First-principles data

Within DFT (PBEsol), the neutral gallium self-interstitial in ScZnGa₅ in P4/mmm (28-atom cell, from the pure elements) is found to have an E_form of 0.66 eV. a Ca₂SnS₄(100) slab in Pbam (14.1 Å film) was studied in hybrid DFT (HSE06), where its ionization potential (IP) equals 6.03 eV. Within HISS, a neutral Fe vacancy in Fe3PtNi4 in R-3m (32-atom cell) (remark: doubtful: the cells may be in different spin or electronic states, so their differences needn't come from the stated change) is found to have a near-Fermi-level density of states (DOS, window half-width ≈ 0.4 eV) of 0.209 states/eV per atom, a spin polarization around the Fermi energy of -22.00 %, a total spin magnetic moment of the cell of 49.95 Bohr magnetons and a maximum local spin moment of 3.405 Bohr magnetons. Hf₂Ir₂CoNiAlGa in I2₁2₁2₁ was studied in DFT (r2SCAN), where its near-Fermi-level density of states (DOS, window half-width ≈ 0.4 eV) equals 0.412 states/eV per atom, its spin polarization around the Fermi energy equals 26.87 % and its maximum local spin moment equals 1.407 Bohr magnetons. Within hybrid DFT (HSE06), a ScPdP(001) slab in Pnma (11.2 Å film) (remark: doubtful: it includes the strain energy of another functional's geometry) is found to have a surface energy σ of 1.90 J m-2. A (100) film of Pt₂Pd₂Sn (about 9 Å thick ({100} on the underlying tetragonal axes), with Co for the outermost Pd) was studied in vdW-DF-C09, where its near-Fermi-level density of states (DOS, window half-width ≈ 0.2 eV) equals 1.069 states/eV per atom, its spin polarization around the Fermi energy equals -54.91 % and its maximum local spin moment equals 1.941 Bohr magnetons. a PbCuF₄(010) slab in C2/m (8.6 Å film) was studied in DFT (PBEsol), where its ⟨dNN⟩ equals 1.981 Å, its z_max − z_min of the slab's atomic positions equals 7.958 Å and its shortest interatomic distance d_min equals 1.861 Å. Within DFT (PBEsol), a tin-on-antimony substitution in Ga₄GeSb₂Se in I4̄2m (1 in 10) (remark: doubtful) is found to have a substitution energy E_sub of 0.73 eV.